Calculated properties

amorphous Si3N4, surface groups: 4.3 NH2/nm² + 4.3 NH/nm², reaction N-H* + Ru(EtCp)2 → N-Ru(EtCp)* + EtCpH (Ru(EtCp)2 = bis(ethylcyclopentadienyl)ruthenium) at a full inhibitor layer of pivalic acid (bound by tBuCOOH + NH2* → C5H9O2* + NH3; 3.4 per nm²), less one molecule per cell,, 1.16 nm² slab cell, gas phase at 10 Pa / transition-state theory on optB88-vdW//r²SCAN+rVV10 (remark: not checked against measurements; a higher saddle may lie on the way; its edge-sharing tetrahedra may be unusually reactive; one patch of a glass that a learned potential made; the slab has a lower form; with estimated vibrations) / log10 of the site-normalised net rate (s⁻¹) at 150 °C, parallel reactions not considered -36.6 / log10 of the site-normalised net rate (s⁻¹) at 250 °C, parallel reactions not considered -29.9 / log10 of the site-normalised net rate (s⁻¹) at 350 °C, parallel reactions not considered -25.3
amorphous SiO2 with 4.1×10¹⁴ OH/cm², reaction [C4H12NSi]* + Mo(PhEt)2 → [C4H12NSi]Mo(PhEt)* + PhEt (Mo(PhEt)2 = bis(ethylbenzene)molybdenum) at a full inhibitor layer of bis(dimethylamino)dimethylsilane (bound by SiMe2(NMe2)2 + H* → SiC4H12N* + C2H7N; 2.1 per nm²), 1.45 nm² slab cell, gas phase at 10 Pa / transition-state theory on r²SCAN+rVV10 (remark: not checked against measurements; from a constrained structure, not a true saddle; one patch of a glass that a learned potential made; the slab has a lower form; with estimated vibrations) / log10 of the site-normalised net rate (s⁻¹) at 150 °C, parallel reactions not considered -18.8 / log10 of the site-normalised net rate (s⁻¹) at 250 °C, parallel reactions not considered -15.1 / log10 of the site-normalised net rate (s⁻¹) at 350 °C, parallel reactions not considered -12.7